DFT results

Task: estimate the rev-vdW-DF2 result for Al(CH3CH(CH2)CH3)2I adsorbed on Al/Cu-terminated θ-CuAl2(101) (remark: this method missed its lab check on binding energies; some starts fell apart, so it may be short-lived).
Answer: harmonic free energy of adsorption at 10 Pa (200 °C) -0.05 eV, harmonic free energy of adsorption at 10 Pa (300 °C) 0.24 eV and harmonic free energy of adsorption at 10 Pa (400 °C) 0.52 eV